First-principles data

Formula	Symmetry	System	Functional	Remark	Result
Ti5Si4	Pnma	-	r2SCAN	-	ρλ 30.3 10⁻¹⁶ Ω m²; ρλ along the best axis 23.6 10⁻¹⁶ Ω m²; resistivity × electron MFP, worst axis 39.1 10⁻¹⁶ Ω m²; signed spin polarisation of the current (majority +, minority −) 0.00 %
Cu<sub>2</sub>ZrP<sub>2</sub>	#164	-	PBEsol	-	Wulff-averaged surface energy 0.839 J m⁻²; area fraction of the dominant facet family in the Wulff shape 81 %; flatness of the equilibrium crystal shape 1.15; Wulff shape elongation 1; sphericity of the Wulff shape 0.84; ΔE<sub>f</sub> (5 nm particle) -0.620 eV/atom
In<sub>2</sub>MgN<sub>2</sub>	#166	F interstitial defect	the study of a defect (r2SCAN, against HSE06's band edges)	-	E<sub>form</sub> (mid-gap Fermi level, growth conditions favoring the defect) 2.18 eV; interstitial formation energy at mid-gap (elemental reference) -2.91 eV
Sm<sub>2</sub>Si<sub>2</sub>O<sub>7</sub>	#14	-	r2SCAN	4f moments left out	total magnetic moment per atom 0.00 μB per atom
Zr3GaC	Cmcm	interstitial Al	r2SCAN	-	net cell magnetic moment change ΔM for one added Al atom 0.00 Bohr magnetons
BaTe<sub>2</sub>F<sub>10</sub>	#15	La replacing Ba	the study of a defect in HSE06 (with r2SCAN+rVV10's lattice and size correction)	-	defect acceptor ionization energy E<sub>A</sub> − E<sub>V</sub> calculated with HSE06 4.39 eV; HSE06 trap depth of the deepest defect level, relative to the nearest band edge 2.22 eV; dopant donor ionisation energy from the conduction-band edge calculated with HSE06 2.22 eV
KCs<sub>2</sub>SbBr<sub>6</sub>	#225	-	r2SCAN+rVV10	-	G 7 GPa; E-modulus 18 GPa
Ti3NiN	Cmcm	(130) surface	r2SCAN	on (130), O next to Ti, H to Ni and Ti	r2SCAN dissociative adsorption energy of H<sub>2</sub>O (adjacent fragments) -3.36 eV
(11-21) 8H-ZnS surface	-	-	r2SCAN	-	surface energy 0.64 J m⁻²
Ba8PbW16O51(TeO3)7	Cm	-	r2SCAN	-	calculated bandgap energy 1.97 eV
orthorhombic NiMnGe	#62	neutral missing Mn atom, Mn-rich limit	r2SCAN	-	defect formation energy 1.31 eV
RhIr2	Immm	(001) surface	r2SCAN	-	surface energy 2.86 J m⁻²
Sc<sub>3</sub>C<sub>4</sub>	#128	S interstitial defect	r2SCAN	-	S–host binding energy for a single guest atom -1.70 eV; volume occupied by a single inserted S atom 20.9 Å³; net cell magnetic moment change ΔM for one added S atom 0.00 Bohr magnetons
(001) Mn<sub>2</sub>YSi<sub>2</sub> surface	#139	slab: large	RPBE	-	RPBE adsorption energy of H -0.22 eV; RPBE adsorption energy of S -3.01 eV; ΔE_H* − ΔE_S* (RPBE) 2.80 eV
Na2Nb4O11	Cc	-	r2SCAN	-	separation between the STH level and the top of the valence band 1.90 eV; self-trapping energy E<sub>ST</sub> of a hole 0.65 eV; depth of the self-trapped hole level on O 1.90 eV
Cu<sub>3</sub>Ge	#194	-	r2SCAN	-	incompressibility 145 GPa